First-principles data

| compound | symmetry | system | functional | remark | result |
|---|---|---|---|---|---|
| Ga$_{4}$B$_{6}$O$_{15}$ | R3 | - | r2SCAN meta-GGA | - | highest thickness-shear piezoelectric coupling K² 1.2 %; largest effective e$_{31}$ of a substrate-clamped film 0.24 C/m²; maximum energy harvesting figure of merit 1.1 GPa |
| magnesium iron fluoride (MgFeF$_{4}$) | Cmmm | - | r²SCAN+U | - | atomic volume 12 A^3/atom |
| MgBe2P2 | P-3m1 | electrons | r²SCAN + SOC | - | Seebeck coefficient at 900 K and a carrier concentration of 1e+18 cm⁻³ -547 μV/K; Seebeck coefficient at 900 K and a carrier concentration of 1e+19 cm⁻³ -358 μV/K; Seebeck coefficient at 900 K and a carrier concentration of 1e+20 cm⁻³ -174 μV/K |
| cesium samarium silver telluride (CsSm$_{2}$Ag$_{3}$Te$_{5}$) | Cmcm | T/K = 300 | r²SCAN+rVV10 | - | a-axis lattice thermal conductivity 0.98 W/(m K); lattice thermal conductivity along the b axis 0.58 W/(m K); κ$_{lat}$ (c axis) 0.71 W/(m K) |
| AlPSe$_{2}$S$_{2}$ | P222 | conduction-band electrons | r²SCAN + SOC | - | Seebeck coefficient at 900 K and a carrier concentration of 1e+18 cm⁻³ -707 μV/K; Seebeck coefficient at 900 K and a carrier concentration of 1e+19 cm⁻³ -508 μV/K; Seebeck coefficient at 900 K and a carrier concentration of 1e+20 cm⁻³ -312 μV/K; Seebeck coefficient at 900 K and a carrier concentration of 1e+21 cm⁻³ -122 μV/K |
| tetragonal Sr2SmCu2TaO8 | P4/mmm | - | r²SCAN and HSE06 | - | clamped-ion dielectric permittivity ε(∞) 4.59; index of refraction (n) 2.14; optical anisotropy Δn 0.162; reflectivity below the band gap 0.132; electronic polarizability volume 23.0 Å³ per formula unit; maximum polar-mode LO frequency ω$_{LO}$ 786 cm-1 |
| Sb$_{2}$Te$_{2}$S | R$\bar{3}$m | conduction-band electrons | r²SCAN + SOC | The undoped crystal's own electrons and holes change the coefficient by 10 μV/K or more up to 10¹⁸ per cm³ at 300 K, up to 10¹⁹ at 600 K and up to 10¹⁹ at 900 K, and the second set's often at heavier doping and lower temperature too. Those values hang on the gap, and on giving electrons and holes the same relaxation time. r2SCAN usually makes a gap too narrow. HSE06 gives these bands a gap of 0.15 eV | Seebeck coefficient at 900 K and a carrier concentration of 1e+18 cm⁻³ -17 μV/K; Seebeck coefficient at 900 K and a carrier concentration of 1e+19 cm⁻³ -142 μV/K; Seebeck coefficient at 900 K and a carrier concentration of 1e+20 cm⁻³ -156 μV/K |
| Sr2MgH6 | P-3m1 | - | r2SCAN meta-GGA | has imaginary modes | lowest phonon frequency ω$_{min}$ (imaginary shown as negative) -215 cm-1; upper limit of the phonon spectrum 1332 cm-1 |